Simulation summary

The initial uptake of tetrakis(ethylmethylamido)hafnium after the inhibitor aniline (100 Pa; a full layer wherever it stays) on bare W(110) surface versus an amorphous Si3N4 surface with 4.3 NH2 per nm² and 4.3 NH per nm² (precursor pressure of 10 Pa) was studied in transition-state theory on rev-vdW-DF2//r2SCAN+rVV10 (no better than guessing on published processes) (remark: this method missed its lab check on sticking probabilities; first steps on ideal surfaces, not a film's selectivity; one patch of a glass that a learned potential made; the slab has a lower form; this approach missed its lab check on selectivity; uptake on W(110) is rough), where its log10 of the W(110)/Si3N4 uptake rate ratio at 150 °C equals -2.2, its log10 of the W(110)/Si3N4 uptake rate ratio at 250 °C equals -2.2 and its log10 of the W(110)/Si3N4 uptake rate ratio at 350 °C equals -2.2.